Crystal & Symmetry & Case & Theory & Result & experiment \\
\hline
HoMo2SbO9 & C2/c & - & r²SCAN & B0 55 GPa & - \\
Gd3Al4SiO11N & F222, orthorhombic & site: Gd4 & PBEsol, at the excited state's structure & depth of the Ce³⁺ 5d level below the conduction band minimum 0.57 eV & - \\
Sr2BeAs2 & P42/mcm, tetragonal & - & r2SCAN+rVV10 & E_form -1.06 eV per atom & - \\
CaO & P63/mmc, hexagonal & - & r²SCAN & E_form -3.17 eV per atom & CaO (cubic, Fm-3m): formation enthalpy = -634.9 kJ/mol (298 K) \\